First-principles data

We ran DFT-r2SCAN on a substitutional cadmium impurity at the gallium site (site 1 of 4) in Ga6P2As3Sb (Pmm2) (1/12 substitution) and found that its lattice constant a is 3.980 Å, its lattice constant b is 12.16 Å, its lattice constant c is 5.727 Å, its mean distance from the doped site to its 4 nearest neighbours is 2.601 Å and its change in volume per atom is 1.450 %.
We ran DFT-r2SCAN on a substitutional silicon impurity at the germanium site (4-fold site) in La2Au4GaGe3 (C222) (1/9 substitution) and found that its lattice constant a is 6.269 Å, its lattice constant b is 6.282 Å, its lattice constant c is 10.58 Å, its mean distance from the doped site to its 4 nearest neighbours is 2.517 Å and its change in volume per atom is -0.548 %.
When La2PbI2 (P-3m1) is calculated with r2SCAN+D3(BJ), the lattice constant a is 4.655 Å and the lattice constant c is 10.88 Å.
We ran DFT-r2SCAN on Te substituting for Ge (site 2 of 2) in 4H-Ge (P63/mmc) (1 in 72) and found that its lattice constant a is 4.037 Å, its lattice constant c is 13.16 Å, its mean distance from the doped site to its 4 nearest neighbours is 2.740 Å and its change in volume per atom is 1.874 %.
We ran r2SCAN+rVV10 on a substitutional niobium impurity at the molybdenum site in ordered W0.75Mo0.25SeTe (P-6m2) (1/4 substitution) and found that its lattice constant a is 3.432 Å, its lattice constant c is 27.20 Å, its mean distance from the doped site to its 6 nearest neighbours is 2.585 Å and its change in volume per atom is 0.215 %.
We ran DFT-PBEsol on a substitutional silicon impurity at the germanium site (4-fold site) in ordered LaZn2Sn0.5Ge1.5 (C222) (1/9 substitution) and found that its lattice constant a is 6.303 Å, its lattice constant b is 6.305 Å, its lattice constant c is 10.10 Å, its mean distance from the doped site to its 4 nearest neighbours is 2.555 Å and its change in volume per atom is -0.551 %.
We ran DFT-r2SCAN on P substituting for S in CuAlSSe (I212121) (1 in 8) and found that its lattice constant a is 5.432 Å, its lattice constant b is 5.477 Å, its lattice constant c is 10.77 Å, its mean distance from the doped site to its 4 nearest neighbours is 2.269 Å and its change in volume per atom is 0.493 %.
We ran DFT-PBEsol on a substitutional copper impurity at the nickel site in Pt3Ni (Pmmm) (1/8 substitution) and found that its lattice constant a is 2.723 Å, its lattice constant b is 3.773 Å, its lattice constant c is 5.464 Å, its mean distance from the doped site to its 12 nearest neighbours is 2.695 Å and its change in volume per atom is 0.146 %.
When a substitutional silver impurity at the nickel site in Ti3Ni2Si4 (C2/m) (1/8 substitution) is calculated with DFT-r2SCAN, the lattice constant a is 9.378 Å, the lattice constant b is 3.841 Å, the lattice constant c is 7.405 Å, the mean distance from the doped site to its 4 nearest neighbours is 2.405 Å and the change in volume per atom is 1.881 %.
When a substitutional gadolinium impurity at the titanium site (12-fold site) in Ti5Te4 (I4/m) (1/15 substitution) is calculated with DFT-PBEsol, the lattice constant a is 10.23 Å, the lattice constant c is 3.631 Å, the mean distance from the doped site to its 12 nearest neighbours is 3.008 Å and the change in volume per atom is 2.179 %.
We ran DFT-r2SCAN on Zr3Pd12In (P4/mmm) and found that its lattice constant a is 3.999 Å and its lattice constant c is 15.98 Å.
When a substitutional lanthanum impurity at the strontium site in SrAg2S2 (Fddd) (1/6 substitution) is calculated with DFT-r2SCAN, the lattice constant a is 8.342 Å, the lattice constant b is 8.722 Å, the lattice constant c is 12.75 Å, the mean distance from the doped site to its 6 nearest neighbours is 2.936 Å and the change in volume per atom is -2.885 %.
When a substitutional aluminum impurity at the boron site in MnB2TiO6 (R-3) (7.14% Al-doped) is calculated with DFT-HSE06, the lattice constant a is 4.721 Å, the lattice constant c is 15.01 Å, the mean distance from the doped site to its 3 nearest neighbours is 1.808 Å and the change in volume per atom is 1.006 %.
We ran DFT-r2SCAN on YCu2Ga2 (I4/mmm) and found that its lattice constant a is 4.137 Å and its lattice constant c is 9.870 Å.
We ran DFT-PBEsol on a substitutional iron impurity at the nickel site in C15 NpNi2 (25% Fe-doped) (remark: doubtful) and found that its lattice constant a is 6.904 Å, its mean distance from the doped site to its 6 nearest neighbours is 2.491 Å and its change in volume per atom is -1.344 %.
We ran DFT-r2SCAN on Ca3ScNBi2 (Immm) and found that its lattice constant a is 4.549 Å, its lattice constant b is 4.775 Å, its lattice constant c is 16.23 Å, its density is 5.625 g/cm³, its mean distance to the nearest neighbour is 2.640 Å and its mean distance from Bi to its 9 nearest neighbours is 3.279 Å.